- wurtzite GaN [P63mc], Ca on Ga's site next to Sn on Ga's site, charge +1, spin 1/2, about C1 symmetry: DD-PBE0 on HSE06 geometries total calcium spin population 0.04 electrons, total gallium spin population -0.02 electrons, total nitrogen spin population 0.98 electrons, total tin spin population 0.00 electrons
- monoclinic Ga2O3, Ca_Ga–V_O complex, charge +2, spin 1/2, on the Ga site with 4 O at a mean 1.84 Å and the O site with 3 Ga at a mean 1.91 Å, about C1 symmetry: DD-PBE0 on HSE06 geometries total calcium spin population 0.00 electrons, total gallium spin population -0.02 electrons, total oxygen spin population 1.02 electrons
- baddeleyite (ZrO2), Ca_Zr–Ti_Zr complex, charge -1, spin 1/2, about C1 symmetry: HSE (remark: this charge is never the stable one) total calcium spin population 0.01 electrons, total oxygen spin population 1.04 electrons, total titanium spin population -0.02 electrons, total zirconium spin population -0.03 electrons
- m-HfO2, Ca_Hf–W_Hf complex, charge -1, spin 1/2, about C1 symmetry: HSE total calcium spin population 0.00 electrons, total hafnium spin population 0.03 electrons, total oxygen spin population 0.22 electrons, total tungsten spin population 0.75 electrons